{"formula": "gallium zinc oxide (amorphous, 5 Ga per 1 Zn)", "case": "O atom (bonded to 3 Ga; to 4 Ga without the defect; 2.64 Å from the defect) at an O vacancy with one H 2.8 Å away (charge -1; as H on metal; the missing O was bonded to 3 Ga; the metals nearest to the vacant site are Ga at 1.5 Å, Ga at 1.6 Å, Ga at 2.3 Å, Ga at 2.9 Å and Ga at 3.1 Å)", "xc": "DFT (r2SCAN)", "remark": "such values missed their lab check; a learned potential made the glass; metals trap two of the electrons", "¹⁷O quadrupole coupling constant (C_Q) [MHz]": 3.36, "quadrupolar asymmetry": 0.54}